Calculated properties

According to rVV10, PtGe<sub>3</sub>Se<sub>4</sub>Te<sub>4</sub> in Cm has a mean distance from Pt to its 6 nearest neighbours of 2.695 Å and a mean distance from Ge to its 6 nearest neighbours of 2.844 Å. According to r²SCAN, RhPtCu<sub>2</sub>Te<sub>8</sub> in C2/m has a mean distance from Pt to its 6 nearest neighbours of 2.707 Å and a mean distance from Rh to its 6 nearest neighbours of 2.658 Å. According to rVV10, Pt3GeSe4Te4 in Cm has a mean distance from Pt to its 6 nearest neighbours of 2.669 Å and a mean distance from Ge to its 6 nearest neighbours of 2.768 Å.